When Y2Pd3RhGe4 [P-4m2] is calculated with HSEsol, the electronic density of states near the Fermi level (within about 0.4 eV) is 0.386 states/eV per atom.